Simulation summary

| compound | symmetry | case | method | mean density of states in a window of roughly ±0.2 eV centred on EF [states/eV per atom] |
|---|---|---|---|---|
| Cd4SnSe5 | I4/mmm | uniaxial strain ε = +2% along [110] | rev-vdW-DF2 | 0.180 |